First-principles data

crystal  symmetry  system  experiment  method  remark  formation energy [eV/atom]
Ba2HfTaO6  P4/mmm  -  -  LDA  doubtful: it includes the strain energy of another functional's geometry  -3.5
ordered Ta0.6Nb0.4C  C2/m  -  -  LDA  doubtful: it includes the strain energy of another functional's geometry  -0.7
ordered Zr0.5Ti0.5Si  Pmn21  -  -  AM05  doubtful: it includes the strain energy of another functional's geometry  -1.0
CaB2SnO6  R-3  -  -  PBE+D3(BJ)  doubtful: it includes the strain energy of another functional's geometry  -2.5
ordered HfSTe0.25Se0.75  P1  -  -  LDA  doubtful: it includes the strain energy of another functional's geometry  -1.5
corundum-type In2O3  -  -  formation enthalpy -925.92 kJ/mol, or -1.9193 eV/atom (α, 298 K)  r2SCAN+D3(BJ)  doubtful: it includes the strain energy of another functional's geometry  -1.8
In5GaSe6  -  sheet  -  LAK  doubtful: it includes the strain energy of another functional's geometry  -0.7
ZnCd5S2Se4  R3  -  -  PBEsol  -  -0.6
RhCuAg2  Cmmm  -  -  PBEsol  -  0.2
Ti2C  R-3m  -  -  PBEsol  doubtful: it includes the strain energy of another functional's geometry  -0.7
TaMo3N4  C2/m  -  -  PBEsol  -  -0.7
Bi3SbS6  Cm  -  -  PET-OMAD-S+D3(BJ) (machine-learned potential)  -  -0.4